Computed values

Calculations on a (010)-oriented HfZrO4 surface (P2_1/m) (7.2 Å thick film) with PBE0@PBE yield a calculated band gap of 6.2 eV. Calculations on Sb2Se3 (Pnma) with HSE06@PBE yield a calculated band gap of 1.2 eV. When Sb2Se3 (Pnma) is measured, the band gap is 1.2 eV (orthorhombic). Calculations on LaMnRuSi2 (I-4m2) with WC yield a calculated band gap of 0.0 eV. Calculations on a (001)-oriented HfTa2C3 surface (I4/mmm) (6.7 Å thick film) with DFT-PBEsol yield a calculated band gap of 0.0 eV. Calculations on a (100)-oriented tetragonal ZrO2 surface (10.7 Å thick film) with HSE06@PBE yield a calculated band gap of 5.3 eV. Experiment gives bulk ZrO2 (tetragonal, P42/nmc) a band gap of 5.8 eV. With r2SCAN+rVV10, we obtain for Mo2SeTe3 (P2_1/m) a calculated band gap of 0.8 eV. Calculations on ScGaO3 (Pnma) with DFT-PBE yield a calculated band gap of 4.0 eV. Calculations on a (010)-oriented ScCu2AlO4 surface (C2/m) (6.1 Å thick film) with DFT-PBEsol yield a calculated band gap of 2.0 eV. Calculations on the (001) surface of rock-salt SnSe (Fm-3m) (15.0 Å film) with DFT-HSE06 yield a calculated band gap of 0.4 eV. When bulk SnSe (phase not stated) is measured, the band gap is 0.9 eV (indirect, bulk). With DFT-PBEsol, we obtain for the (010) surface of Al3PAsSb (Cm) (4.1 Å film) a calculated band gap of 1.8 eV. With DFT (LDA), we obtain for Ag9Ga2Sn (P-3m1) a calculated band gap of 0.0 eV. Calculations on the (11-20) surface of IrPtAl3 (P3m1) (4.2 Å film) with WC yield a calculated band gap of 0.0 eV.